DFT results

HSE06 ΔSCF on r2SCAN+rVV10 geometries gives an Al atom (in C4H10Al; bonded to 2 C, and to 2 O of the surface) of reacted AlEt3 (split into C4H10Al (on O) and C2H5 (on Ga)) on bare a-InGaZnO4 surface (0.86 nm⁻² coverage) (remark: not checked against measurements; one small patch, and a learned potential made the glass; other products may be lower) an Al 2p3/2 CLS (reference: Al coordinated to 3 C in a free Et3Al molecule) of -0.75 eV.

transition-state theory on optB88-vdW//r2SCAN+rVV10 predicts that the reaction Hf(NMe2)4 → C8H23HfN4* + H* (by C-H scission; Hf(NMe2)4 = tetrakis(dimethylamido)hafnium) at a full inhibitor layer of benzenethiol (bound by PhSH → C6H5* + S* + ½ H2; 2.0 per nm²) on W(110) (clean surface) (supercell area 1.48 nm², p_gas = 10 Pa) (remark: not checked against measurements; a product has no bond to the surface, and might desorb; an unconfirmed saddle; with estimated vibrations) has a common logarithm of the rate coefficient for the reverse process (per second) at 250 °C of 10.4.

B3LYP-D4/C-PCM gives the first intermediate in the aqueous cleavage of the Si-N bond of Si(OSiH3)2(NH2)-NHSiH3 (a cluster model of silicon oxynitride) by OH⁻ (3 further explicit waters, etchant at 1 mol/L, associative path; at this point: adduct) a Si–N_LG distance (LG: leaving group) of 1.743 Å.

detailed balance with unit sticking on r2SCAN+rVV10//rev-vdW-DF2 predicts that SiCl3F adsorbed on Ni-terminated δ-Ni2Si(100) (axes b < a < c) (remark: the same calculation in rev-vdW-DF2 missed its lab check on binding energies) has a desorption rate constant at 200 °C, log10(k/s⁻¹) of 5.8, a desorption rate constant at 300 °C, log10(k/s⁻¹) of 7.6 and a desorption rate constant at 400 °C, log10(k/s⁻¹) of 8.9.